Calculated properties

We ran r2SCAN on O diffusion in the Σ9 symmetric tilt grain boundary of fcc Ag with (221) boundary plane and [1$\bar{1}$0] tilt axis (remark: this method missed its lab check) and found that its ΔE$_{seg}$ (reference: most stable solute site in bulk Ag, negative = segregation favored) is -0.66 eV.